{"compound": "Br4K2Mn", "space_group": "I4/mmm", "method": "TASK", "remark": "not the ground state", "hole eff. mass (directional harmonic avg.) [m₀]": 0.538, "largest local spin magnetic moment μ_spin [Bohr magnetons]": 4.553}
{"compound": "O8P2SrTi", "space_group": "P-3m1", "method": "r2SCAN", "ΔHf [eV per atom]": -2.98}
{"compound": "C9H8BrNO", "space_group": "P-1", "method": "MACE-MPA-0+D3(BJ) (machine-learned potential)", "ΔHf [eV per atom]": -0.16}
{"compound": "NbO", "space_group": "Pm-3m", "method": "HSE06", "density of electronic states g(E) within roughly 0.2 eV on either side of the Fermi level [states/eV per atom]": 0.235}